Crystal & Space group & System & Theory & Remark & Result & expt. \\
\hline
rocksalt SnP & Fm-3m & - & DFT-r2SCAN & - & unit cell dimension a 5.551 Å & a = 5.536 Å (NaCl type, high-pressure phase quenched to ambient, powder X-ray diffraction) \\
TaAs & I41md & (100) surface, 3.5 Å film & DFT-PBEsol & doubtful: it includes the strain energy of another functional's geometry & surface energy γ 1.9 J/m^2 & - \\